DFT results

- gas-phase abstraction NbH3Cp2 + NH2 → NbH2Cp2 + NH3: PW6B95-D3(BJ)//ωB97X-D3(BJ) (remark: the same calculation in ωB97M-V missed its lab check on activation energies) 298 K activation enthalpy for the doublet channel measured from the separated-reactant asymptote -14.1 kJ/mol
- ferroelectric Pca2_1 HfO2(001) film sandwiched between W(110) electrodes under short-circuit conditions, 8 cation planes thick, bcc W strained to fit the film, abrupt single-domain model, polarization counted from cubic fluorite, with 1/2 H added for each outermost cation at its top interface, polarized toward the top interface: PBEsol on r²SCAN+rVV10 geometries (remark: not checked against measurements) normal component of the electric field within the film (negative if directed against the polarisation) 1.8 MV/cm
- wurtzite GaN (P6_3mc), As(N)-F(i) pair, charge 0, spin 1/2, about Cs symmetry, nucleus: Ga with 3 N at 1.90 to 1.92 Å and 1 As at 2.31 Å, 2.31 Å from the atom with the most spin: r²SCAN on HSE06 geometries (remark: this charge is never the stable one) ⁶⁹Ga quadrupole coupling constant 37.4 MHz, Voronoi spin population of the atom 0.118 electrons
- Ti substituting for Si at the Σ9 (221)[1-10] symmetric tilt grain boundary in fluorite CoSi2, 0.79 solute atoms per nm²: r²SCAN + Landauer transport (remark: this method missed its lab check on pure metals' clean boundaries; may not be converged) segregation-induced change in GB specific resistance 0.62 fΩ m², specific resistance 2.60 fΩ m², 1 − T̄ (T̄ = mean electron transmission probability) 67.9 %, Landauer conductance per unit area 0.2611 ×10¹⁵ S/m²
- Ru (P6_3/mmc), substitutional-interstitial Mn-O pair (Mn on the Ru site), 96-site supercell: r²SCAN (remark: not checked against measurements; the functionals find different magnetic states) maximum binding energy among the configurations examined (attraction positive) 0.908 eV
- diamond (C), Hf(C) center, in its lowest form at each charge: r²SCAN defect relaxation volume for q = 0 16.0 Å³, dE_f/dε for biaxial strain in the (001) plane, tension positive, q = 0 -805 meV/%, dE_f/dε for uniaxial stress ∥ [110] (ε > 0 in tension, q = 0, min. over orientations) -518 meV/%, dE_f/dε for uniaxial stress ∥ [110] (ε > 0 in tension, q = 0, max. over orientations) -276 meV/%
- the aqueous cleavage of the Ga-P bond of Ga(OH)2(H2O)-PH2 (a cluster model of GaP) by H3PO4, 6 further explicit waters, etchant at 1 mol/L, a path on which the metal first binds the new group: LC-ωPBE-D3(BJ)/SMD//B3LYP-D4 (remark: this method missed its lab check; in ωB97M-V/SMD it lies below a neighboring minimum, so is no barrier from that side; includes the metal's uptake of water; the metal may hold too few waters) Gibbs free energy of TS3 (Ga-P bond cleavage) relative to the separated reactants at 25 °C -22.2 kJ/mol
- dissociation of adsorbed CH3F into adsorbed CH3 and F on the Al/Ru-terminated RuAl(110) surface: RPBE//rev-vdW-DF2 (remark: the saddle is mainly another motion than the bond's breaking; further bonds break past the saddle) apparent activation energy relative to the gas-phase reactant 0.77 eV
- single Co adatom on Rh(111) covered by one pseudomorphic Cu layer: transition-state theory on RPBE with PBEsol's prefactor (remark: not checked against measurements; the added element's arrangement is assumed; only a scale, as the barrier is under 3 kT) hop frequency per pathway in the easiest direction at 25 °C 1.9e+11 s⁻¹, hop frequency per pathway in the easiest direction at 100 °C 3.2e+11 s⁻¹, hop frequency per pathway in the easiest direction at 250 °C 6e+11 s⁻¹, hop frequency per pathway in the easiest direction at 400 °C 8.5e+11 s⁻¹
- h-BN (P6_3/mmc), C(B)-Mg(B) pair, at the measured lattice, charge 0, C1 symmetry, local vibrational mode: the only one, mainly a stretch of N-C: r²SCAN (remark: may lie within the host's longitudinal optical band) fractional contribution of the defect's carbon atom to the kinetic energy of the mode 0.43, squared amplitude of the normalised mass-weighted eigenvector on one N atom at a distance of 1.30 Å from the defect C 0.27, squared amplitude of the normalised mass-weighted eigenvector on one N atom at a distance of 1.39 Å from the defect C 0.02, tilt of the defect C atom's oscillation direction away from the c-axis 86 deg
- Sn substituting for Si at the coincidence interface of Si-terminated CoSi2(111) with β-Si3N4(0001), one solute atom per 0.49 nm², matched at 4:1 surface cells, rotated by 0°, Si3N4 strained by -1.2% and -1.2%: RPBE (remark: the same calculation in r2SCAN missed its lab check; an idealized interface, with no sites tried inside the Si3N4; depends on the coverage, as the cell is narrow; the fracture surfaces are metastable) Rice-Wang change in work of separation per solute atom, solute on the CoSi2 fracture surface (negative if embrittling) -1.64 eV
- amorphous In-Ga-Zn oxide (In:Ga:Zn = 3:1:1), O atom (bonded to 2 In and 2 Zn at 1.94 to 2.45 Å), defect-free, quenched sample 6: r²SCAN with semicore states (remark: such values missed their lab check; a learned potential made the glass; the sign means little, as η is near 1) ¹⁷O quadrupolar coupling constant C_Q -3.66 MHz
- amorphous indium zinc oxide with an atomic In:Zn ratio of 1:5, Zn atom (bonded to 4 O; 2.42 Å from the defect) at interstitial H (charge -1; as a hydroxyl; nearest metals Zn at 2.2 Å, Zn at 2.3 Å, Zn at 2.4 Å, Zn at 2.4 Å and Zn at 2.5 Å): r²SCAN (remark: such values missed their lab check; a learned potential made the glass; metals trap two of the electrons, and in HSE06 such forms are almost never as stable as charge +1; includes a lasting rearrangement of the glass; the sign means little, as η is near 1) ⁶⁷Zn NQCC (C_Q) -9.1 MHz, quadrupolar asymmetry 0.99
- amorphous In-Zn oxide (In:Zn = 5:1), O atom (bonded to 2 In and 2 Zn; 2.95 Å from the defect) at an O vacancy (charge +2; the missing O was bonded to 2 In and 1 Zn; nearest metals Zn at 2.3 Å, In at 2.3 Å, In at 2.5 Å, Zn at 3.0 Å and Zn at 3.1 Å): r²SCAN (remark: such values missed their lab check; a learned potential made the glass) ¹⁷O quadrupolar coupling constant C_Q 1.46 MHz, quadrupolar asymmetry 0.16
- Sb-doped InGaZnO4 (R3m, 11.1% of Ga sites substituted, 1.4×10²¹ cm⁻³), crystal with Ga and Zn in separate layers, periodic array of neutral dopants, at the undoped r2SCAN lattice, site symmetry m, no spin-orbit coupling: r²SCAN (remark: not checked against measurements; another form is close in energy, and other methods may prefer it) calculated mean in-gap impurity-band position ⟨EIB⟩ − E_VBM 1.61 eV, calculated in-gap impurity band minimum (energy above the VBM) 1.04 eV, calculated E_top − E_VBM for the impurity band in the gap 1.75 eV, occupied fraction of the impurity-derived gap states 100 %, Sb contribution to the impurity band in the band gap 29 %, contribution from the neighbours of Sb to the impurity band in the band gap 46 %
- bare (110)-oriented rutile GeO2 surface, etch step SOCl2(g) → Cl (on 1 Ge) + SOCl (on 1 Ge and 1 O) (SOCl2 breaking its S-Cl bond), 1.07 nm² cell: r²SCAN+rVV10 (remark: not checked against measurements; sensitive to the slab's thickness) barrier height ΔE‡ above the adsorbed pre-reaction complex 0.11 eV, energy of the transition state with respect to the infinitely separated reactants -0.99 eV, energy barrier for the reverse reaction 0.75 eV, effective activation energy Ea,eff (greatest rise from any state to any later state) 0.11 eV